* CaAu₂Ga (space group P6₃/mmc): r2SCAN quadrupole coupling size (Ga) 39.8 MHz, highest NQR line (Ga) 19.9 MHz
* Pd₁₄ZnAs (space group Amm2): r2SCAN quadrupole coupling size (As) 42.2 MHz, highest NQR line (As) 21.1 MHz
* C₈H₁₈BBr₂NO₂ (space group P1̄): r²SCAN+rVV10 quadrupole coupling size (N) 1.46 MHz, highest NQR line (N) 1.10 MHz
* ZrTa2C3 (space group Immm): r2SCAN quadrupole coupling size (Ta) 320 MHz, highest NQR line (Ta) 65.6 MHz
* Mg(ClO₄)₂·2H₂O (space group C2/m): r²SCAN+rVV10 quadrupole coupling size (H) 0.287 MHz, highest NQR line (H) 0.225 MHz, field gradient Vzz (Cl) -2.03 ×10²¹ V/m², field gradient's asymmetry (Cl) 0.46, quadrupole coupling size (Cl) 4.01 MHz, highest NQR line (Cl) 2.07 MHz
* MgPt₇Sb₂ (space group I4/mmm): r2SCAN quadrupole coupling size (Sb) 46.0 MHz, highest NQR line (Sb) 13.8 MHz
* SrRuF6 (space group R-3m): r2SCAN quadrupole coupling size (Ru) 278 MHz, highest NQR line (Ru) 81.6 MHz, field gradient Vzz (F) 13.2 ×10²¹ V/m², field gradient's asymmetry (F) 0.02
* CuAlSeS (space group I2₁2₁2₁): r2SCAN quadrupole coupling size (Al) 0.910 MHz, highest NQR line (Al) 0.260 MHz, field gradient Vzz (Se) 9.39 ×10²¹ V/m², field gradient's asymmetry (Se) 0.91, field gradient Vzz (S) -4.65 ×10²¹ V/m², field gradient's asymmetry (S) 0.64
* C₂₀H₁₀ClN₅OS (space group P1̄): r²SCAN+rVV10 quadrupole coupling size (S) 31.1 MHz, highest NQR line (S) 16.8 MHz, field gradient Vzz (Cl) 34.9 ×10²¹ V/m², field gradient's asymmetry (Cl) 0.12, quadrupole coupling size (Cl) 69.0 MHz, highest NQR line (Cl) 34.6 MHz
* V4ZnGaN2 (space group P-6m2): r2SCAN quadrupole coupling size (Ga) 55.4 MHz, highest NQR line (Ga) 27.7 MHz, field gradient Vzz (N) 0.29 ×10²¹ V/m², field gradient's asymmetry (N) 0.50, quadrupole coupling size (N) 0.142 MHz, highest NQR line (N) 0.124 MHz
* CaPd3Al2 (space group P6/mmm): r2SCAN quadrupole coupling size (Pd) 116 MHz, highest NQR line (Pd) 33.7 MHz, field gradient Vzz (Al) -2.51 ×10²¹ V/m², field gradient's asymmetry (Al) 0.00, quadrupole coupling size (Al) 8.89 MHz, highest NQR line (Al) 2.67 MHz
* TiCoRh₄Zn₂ (space group P4/mmm): r2SCAN quadrupole coupling size (Co) 32.3 MHz, highest NQR line (Co) 6.92 MHz, field gradient Vzz (Rh) 1.79 ×10²¹ V/m², field gradient's asymmetry (Rh) 0.52